crystal & system & functional & remark & result \\
\hline
MoCp2 adsorbed on Si-terminated hexagonal MoSi2(10-11) & - & r2SCAN+rVV10//rev-vdW-DF2 & the same calculation in rev-vdW-DF2 missed its lab check; the surface itself rearranges & formation energy relative to Mo(s), CH₄(g) and H₂(g) 10.69 eV \\
an O vacancy with added Cl near the interface of amorphous Al2O3 on amorphous SiO2 & 0.6 Å into the amorphous Al2O3 from interface 1 & HISS & one site in one model; includes a wider rearrangement of the stack; its depth differs with its charge; the same calculation in HSE06 missed its lab check & (+1/-1) charge transition level above the a-Al₂O₃ VBM 4.74 eV \\
bare bixbyite In2O3(111) & etch step CF3I(g) → CF3 (on 1 O) + I (on 3 In) (CF3I breaking its C-I bond), 1.78 nm² cell & transition-state theory on rev-vdW-DF2//r2SCAN+rVV10 & not checked against measurements & log10 reaction rate (s⁻¹ per free site, from gas, 1 Torr, 25 °C) -8.8; log10 reaction rate (s⁻¹ per free site, from gas, 1 Torr, 250 °C) -4.4; log10 reaction rate (s⁻¹ per free site, from gas, 1 Torr, 600 °C) -1.9; log₁₀ of the surface reaction rate constant k (s⁻¹) from the adsorbed state at 25 °C -8.8; log₁₀ of the surface reaction rate constant k (s⁻¹) from the adsorbed state at 250 °C 0.4; log₁₀ of the surface reaction rate constant k (s⁻¹) from the adsorbed state at 600 °C 5.3 \\
clean Si(111)-2×2 with adatoms & reaction GeH3Cl(g) → GeH3* + Cl* (dissociative adsorption; GeH3 goes to the Si rest atom and Cl to the Si adatom) at an adatom and the nearest rest atom (bare Si and bare Si), 1.54 nm² cell & r2SCAN+rVV10 & - & difference in zero-point energy between the transition state and the adsorbed state -0.03 eV; ΔE_ZPE of the TS with respect to the separated reactants -0.02 eV; change in the pre-reaction adsorption energy on including ZPE 0.01 eV; zero-point energy correction to the reaction energy from the separated reactants to the product 0.03 eV \\
surface reaction CCOH_ads → CCO_ads + H_ads on RuAl(110), Al/Ru termination & - & harmonic transition-state theory on RPBE//rev-vdW-DF2 & - & decadic logarithm of the forward rate coefficient in s⁻¹ at 200 °C 3.5; decadic logarithm of the forward rate coefficient in s⁻¹ at 300 °C 5.1; decadic logarithm of the forward rate coefficient in s⁻¹ at 400 °C 6.2; log10 of the backward rate constant in site⁻¹ s⁻¹ at 300 °C and unit coverages -3.1 \\
AlN (aluminum nitride) & Mg_Al-Mg_Al associate, lowest-energy configuration for each charge state & r2SCAN & not checked against measurements & lowest principal elastic dipole moment at charge +1 and E_F = E_v (positive sign: defect expands the lattice) 11.0 eV; elastic dipole tensor, middle principal component, q = +1, E_F at VBM, positive if the defect expands the lattice 13.4 eV; maximum principal elastic dipole, charge +1, E_F − E_VBM = 0 (positive for expansion) 15.7 eV \\
SiO₂/4H-SiC (polar faces) & Si atom (bonded to 4 C at 1.78 to 1.93 Å; 2.3 Å from the defect's centre; 4.4 Å into the 4H-SiC from the interface at the Si face (0001) of 4H-SiC) at a Si vacancy (charge -2; 5.8 Å into the 4H-SiC from the interface at the Si face (0001) of 4H-SiC) in a stack & HSE06 ΔSCF & atoms' shifts narrowly missed their lab check; one small model of the interface; the frozen core made Si's shifts 12% too large in test molecules & Si 2p binding energy shift with respect to the average in the interior of defect-free 4H-SiC -0.80 eV \\
H diffusion toward the bulk at the Mo(111) surface & H adlayer of 15.5 atoms nm⁻² (8 per cell), least tightly bound atom moving from its most stable site up to 2.15 Å deep into the most stable site between 2.15 and 4.3 Å deep, others staying on the surface, no tunneling & BEEF-vdW + harmonic transition-state theory on rescaled rev-vdW-DF2 geometries and vibrations & not checked against measurements; the saddle leads to a state with another adatom moved & decadic logarithm of the 200 °C rate coefficient in s⁻¹ 9.8; decadic logarithm of the 300 °C rate coefficient in s⁻¹ 10.4; decadic logarithm of the 400 °C rate coefficient in s⁻¹ 10.8 \\